Computed values

Compound & Space group & Method & Formation energy [eV atom⁻¹] \\
\hline
cubic Ba$_{3}$IrO$_{6}$ (barium iridium oxide) & No. 225 & MACE-MPA-0 (machine-learned potential) & -2.06 \\